Calculated properties

Task: estimate the HSE result for a pair made of interstitial hydrogen and the oxygen self-interstitial in hexagonal La$_2$O$_3$ (charge 0, spin 1/2, about Cs symmetry, nucleus: H with 1 O at 1.00 Å and 3 La at 2.70 to 2.81 Å, part of the defect, 3.08 Å from the atom with the most spin) (remark: this charge is never the stable one).
Answer: ¹H isotropic hyperfine coupling constant -9.01 MHz, T(¹H) (A∥ = A$_{iso}$ + 2T) 14.1 MHz, integrated spin magnetization in the atom's Voronoi volume 0.013 electrons, site-projected net spin of s character (PAW sphere) -0.002 electrons and integrated p spin density inside the atomic PAW sphere 0.003 electrons

Task: estimate the PBEsol on HSE06 geometries result for a pair made of a silicon vacancy defect and interstitial hydrogen in low quartz (O$_2$Si) (charge +1, spin 1, about C1 symmetry, nucleus: H with 1 O at 0.96 Å, part of the defect, 2.85 Å from the atom with the most spin).
Answer: ¹H isotropic hyperfine coupling constant -0.09 MHz, T(¹H) (A∥ = A$_{iso}$ + 2T) 3.81 MHz and integrated spin magnetization in the atom's Voronoi volume 0.005 electrons

Task: estimate the HSE result for a pair made of interstitial hydrogen and interstitial hydrogen in m-HfO$_2$ (charge +1, spin 1/2, about C1 symmetry, nucleus: H with 1 O at 0.98 Å and 1 Hf at 2.37 Å, part of the defect, 2.37 Å from the atom with the most spin) (remark: this charge is never the stable one).
Answer: ¹H isotropic hyperfine coupling constant 6.93 MHz, T(¹H) (A∥ = A$_{iso}$ + 2T) 2.08 MHz, integrated spin magnetization in the atom's Voronoi volume 0.011 electrons and site-projected net spin of s character (PAW sphere) 0.002 electrons

Task: estimate the DD-PBE0 on HSE06 geometries result for a vacancy of Si next to interstitial H in 3C-SiC [F-43m] (3C polytype, charge 0, spin 3/2, about C3v symmetry, nucleus: H with 1 C at 1.10 Å, part of the defect, 2.54 Å from the atom with the most spin) (remark: a state with opposed spins is lower; not HSE06's ground state).
Answer: ¹H isotropic hyperfine coupling constant 5.04 MHz, T(¹H) (A∥ = A$_{iso}$ + 2T) 2.73 MHz and integrated spin magnetization in the atom's Voronoi volume 0.096 electrons

Q: What does r2SCAN on HSE06 geometries give for interstitial H next to interstitial O in alpha-Al2O3 [R-3c] (charge 0, spin 1/2, about C1 symmetry, nucleus: H with 1 O at 1.00 Å, part of the defect, 2.29 Å from the atom with the most spin) (remark: this charge is never the stable one)?
A: The ¹H isotropic hyperfine coupling constant is -21.2 MHz, the T(¹H) (A∥ = A$_{iso}$ + 2T) is 18.7 MHz and the integrated spin magnetization in the atom's Voronoi volume is 0.011 electrons.

Task: estimate the HSE result for a pair made of interstitial fluorine and interstitial hydrogen in alpha-GaN (charge +1, spin 1/2, about C1 symmetry, nucleus: H with 1 N at 1.02 Å, part of the defect, 1.02 Å from the atom with the most spin) (remark: a lower, rearranged state exists).
Answer: ¹H isotropic hyperfine coupling constant -51.7 MHz, T(¹H) (A∥ = A$_{iso}$ + 2T) 27.9 MHz, integrated spin magnetization in the atom's Voronoi volume 0.047 electrons, site-projected net spin of s character (PAW sphere) -0.012 electrons and integrated p spin density inside the atomic PAW sphere 0.008 electrons

Q: What does DD-PBE0 on HSE06 geometries give for a pair made of interstitial hydrogen and the nitrogen self-interstitial in wurtzite AlN [P6$_3$mc, no. 186] (charge -1, spin 1/2, about Cs symmetry, nucleus: H with 1 N at 1.01 Å, part of the defect, 2.81 Å from the atom with the most spin) (remark: this charge is never the stable one)?
A: The ¹H isotropic hyperfine coupling constant is 75.1 MHz, the T(¹H) (A∥ = A$_{iso}$ + 2T) is -7.49 MHz and the integrated spin magnetization in the atom's Voronoi volume is 0.060 electrons.

Task: estimate the PBEsol on HSE06 geometries result for a pair made of a germanium vacancy defect and interstitial hydrogen in argutite (GeO$_2$) (charge -2, spin 1/2, about Cs symmetry, nucleus: H with 1 O at 0.98 Å, part of the defect, 2.95 Å from the atom with the most spin).
Answer: ¹H isotropic hyperfine coupling constant -0.05 MHz, T(¹H) (A∥ = A$_{iso}$ + 2T) 1.43 MHz and integrated spin magnetization in the atom's Voronoi volume -0.001 electrons

Task: estimate the r2SCAN on HSE06 geometries result for a pair made of an oxygen vacancy defect and interstitial hydrogen in monoclinic O$_2$Zr (charge -2, spin 1/2, on the O site with 4 Zr at a mean 2.21 Å, about C1 symmetry, nucleus: H with 2 Zr at 1.98 to 2.07 Å and 1 O at 2.27 Å, part of the defect, 3.49 Å from the atom with the most spin).
Answer: ¹H isotropic hyperfine coupling constant 4.69 MHz, T(¹H) (A∥ = A$_{iso}$ + 2T) 1.70 MHz and integrated spin magnetization in the atom's Voronoi volume 0.015 electrons